| crystal | symmetry | system | theory | remark | result |
|---|---|---|---|---|---|
| single Cl-for-O substitution in an amorphous oxide with cation composition In:Ga:Zn = 3:2:1 | - | averaged across sites | HSE | a learned potential made the glass; not checked against measurements | V_O filling energy per ½Cl₂ (charge 0 vacant, +1 occupied, ε_F at the CBM, negative if energy is released) -1.86 eV; V_O filling energy per ½Cl₂ (charge +2 vacant, +1 occupied, ε_F at the CBM, negative if energy is released) -1.72 eV |
| the gas-phase reaction Si(OCH3)3(CH2CH2CH3) + cyclo[OSiH2OSiH2OSiH2OSiH2] → Si(OCH3)2(CH2CH2CH3)(OSiH2OSiH2OSiH2OSiH2OCH3) | - | second reactant: a molecular model of a siloxane ring of four Si; surface modeled: silica | ωB97X-D3(BJ) | - | Hirshfeld charge on the less positive Si at the reaction site in the product 0.44 e; Hirshfeld charge on the more positive Si at the reaction site in the product 0.53 e |
| Al₀.₇₅Sc₀.₂₅N with 8.33% cation-site Y doping in the layered-hexagonal (h-BN-type) phase, layers held planar | - | σ = 0, single SQS configuration, Al₃₂Sc₁₂Y₄N₄₈ | r2SCAN+rVV10 | - | volume per cation 22.43 Å³; c/a axial ratio 1.258 |
| TaBr₃(ads) on nitrogen-terminated ε-TaN(101̄1) | - | - | RPBE//rev-vdW-DF2 | the same calculation in rev-vdW-DF2 missed its lab check on binding energies | harmonic Gibbs free energy of adsorption at 10 Pa and 200 °C -2.58 eV; harmonic Gibbs free energy of adsorption at 10 Pa and 300 °C -2.27 eV; harmonic Gibbs free energy of adsorption at 10 Pa and 400 °C -1.96 eV |
| saddle point for F migration into the Cu(111) surface | - | F areal density 2.0 nm⁻², path endpoints: lowest-energy subsurface sites ≤ 2.15 Å and 2.15–4.3 Å deep | rev-vdW-DF2 | the saddle leads to a state with a displaced host atom | height h of F above the top atoms of the bare surface -0.44 Å; F–Cu NN distance 2.01 Å; partial charge on F from Bader analysis -0.73 e |
| freestanding (100)-oriented tetragonal HfO₂ (P42/nmc) thin film with a thickness of 8 cation layers | - | NH₃ adsorbed on both surfaces at 1 per 37 Å² each, indexed to lattice parameters 3.6, 3.6 and 5.2 Å | one-shot HSE06 on r2SCAN+rVV10 orbitals and geometries | not checked against measurements | energy of the parent bulk crystal relative to the bulk monoclinic (P21/c) phase 155.5 meV per cation |
| a-In-Ga-O (cation ratio In:Ga = 1:1) | - | Ga atom (bonded to 4 O; 3.79 Å from the defect) at interstitial H (charge +1; as a hydroxyl; nearest metals Ga at 2.4 Å, In at 2.6 Å, In at 2.6 Å, In at 2.9 Å and In at 3.2 Å) | LAK on r2SCAN geometries | such values missed their lab check; a learned potential made the glass | ⁷¹Ga quadrupolar coupling constant C_Q -25.1 MHz |
| B4 Ga₀.₇₅Sc₀.₂₅N with 4.17% cation deficiency and 4.17% nitrogen deficiency in the form of charge-compensating vacancies | - | σ = 0, single SQS configuration, Ga₃₄Sc₁₂N₄₆ | HSE | not checked against measurements | electromechanical coupling coefficient k_t² 2.2 % |
| NiAl(110) (clean surface) | - | F atom (bonded to Mo, and to Al of the surface; F-Mo 2.08 Å, F-surface Al 1.82 Å; one of 2 alike) of intact adsorbed MoF6, surface coverage 1.08 nm⁻² | RPBE ΔSCF on r2SCAN+rVV10 geometries | its lab check passed, but had no case like this; partly dissociated, with a bond stretched by over 18% | F 1s BE (vs. E_F, one-point calibration to experiment) 684.85 eV |
| loss of H⁻ from gaseous MnH(CO)₅⁻ to give Mn(CO)₅ | - | - | ωB97M-V//ωB97X-D3(BJ) | not checked against measurements | dissociation energy D_0 2.36 eV |
| Al₃Ti | I4/mmm, tetragonal | (1 0 1) face, outer planes as cut: Al/Al/Ti/Al at depths of 0.0/0.9/1.8/2.6 Å, axes: 3.8 × 3.8 × 8.6 Å | rev-vdW-DF2 | not checked against measurements | γ_surf (at mid-range chemical potentials) 1.70 J m-2; γ_surf (Al-poor limit) 1.77 J m-2; γ_surf (Al-rich limit) 1.64 J m-2 |
| gas-phase ion-pair formation e⁻ + Mo(NtBu)2F2 → Mo(NtBu)F2⁻ + NtBu⁺ (rearranged) + e⁻ | - | - | r2SCAN-D4//ωB97X-D3(BJ) | not checked against measurements | 0 K thermochemical limit for the reaction 9.42 eV |
| the gas-phase dissociative electron attachment e⁻ + MnCl3 → MnCl2⁻ + Cl | - | - | PBE0-D3(BJ)//ωB97X-D3(BJ) | not checked against measurements | 0 K thermochemical limit for the reaction 0.41 eV |
| aqueous cleavage of the Si-Si bond of SiH2(OH)-SiH2BH3⁻ (a cluster model of boron-doped silicon) by F⁻ | - | 3 extra explicit H2O, [etchant] = 1 M, associative pathway | ωB97M-V/SMD//B3LYP-D4 | this method missed its lab check; the change with temperature is unreliable; continuum solvation is poor at so high a charge | free energy of activation ΔG_act (80 °C, max. rise from reactants or any prior minimum) 138.0 kJ mol⁻¹; log10 of the Eyring rate constant per bond (s⁻¹) at 80 °C and 1 M etchant -7.5 |
| the gas-phase dissociative ionization e⁻ + TaFCl3 → TaFCl2 + Cl⁺ + 2 e⁻ | - | - | B2GP-PLYP-D3(BJ)//ωB97X-D3(BJ) | not checked against measurements; a ground state's spin is unsure | 0 K thermochemical limit for the reaction 17.19 eV |
| B2 PdCu | Pm3̄m, cubic | structure optimized with r2SCAN | HSE | - | specific Sharvin conductance, (001) plane 0.670 ×10¹⁵ S/m²; specific Sharvin conductance, (110) plane 0.567 ×10¹⁵ S/m²; specific Sharvin conductance, (111) plane 0.596 ×10¹⁵ S/m² |